DFT results

Ba₅Cd₂Sb₄O₂ (C2/m, #12) | r2SCAN+rVV10 | hole effective mass along [010]: 0.13 m₀ | hole effective mass at 12° from the normal to the ab plane: 0.72 m₀ | hole effective mass at 12 degrees from the crystallographic a direction: 3.2 m₀
U2Np3O10 (P-1) | r2SCAN+U | hole effective mass at 23 degrees from the crystallographic a direction: 8.0 m₀ | hole effective mass mh* at 15° to the [11̄1] axis: 11 m₀ | hole effective mass mh* at 18° to the [11̄1̄] axis: 14 m₀
Cm₃SbO₇ (Cmcm, #63) | DFT (r2SCAN) | hole mass along the a-axis: 5.5 m₀ | hole effective mass along [010]: 10 m₀ | effective mass of holes in the c direction: 21 m₀
RbK₃S₂ (P4̄m2, #115) | r2SCAN+rVV10 | hole eff. mass (ab plane): 9.2 m₀ | effective mass of holes in the c direction: 4.1 m₀
KAg₂CrCl₆ (R3, #146) | r2SCAN+U+rVV10 | hole eff. mass (ab plane): 3.6 m₀ | effective mass of holes in the c direction: 2.6 m₀
smithite (AgAsS₂) (C2/c, #15) | DFT (r2SCAN) | hole eff. mass (4° from bc-plane normal): 1.3 m₀ | effective mass of holes at 4° to the c-axis: 3.5 m₀ | hole effective mass along [010]: 3.9 m₀
Pb₂YTaO₆ (C2/m, #12) | DFT (r2SCAN) | hole effective mass along [010]: 0.79 m₀ | hole mass along the a-axis: 0.98 m₀ | hole effective mass perpendicular to the ab plane: 1.0 m₀
C₃H₁₂CuN₂O₉S (P1̄, #2) | r2SCAN+rVV10 | effective mass of holes in the c direction: 9.0 m₀
Na₃BeO₃ (P2₁/c, #14) | DFT (r2SCAN) | effective mass of holes in the c direction: 11 m₀ | hole effective mass along [010]: 12 m₀
Cs2CeNp2Se6 (C2/m) | r2SCAN+rVV10 | hole mass along the a-axis: 9.3 m₀ | hole effective mass along [010]: 20 m₀
TlMnTiTe₃ (P2₁/m, #11) | r2SCAN+rVV10 | hole effective mass mh* at 22° to the [101] axis: 0.85 m₀ | hole effective mass along [010]: 1.4 m₀ | hole effective mass mh* at 13° to the [101̄] axis: 14 m₀
NaBaY(BO3)2 (R-3) | DFT (r2SCAN) | hole eff. mass (ab plane): 1.7 m₀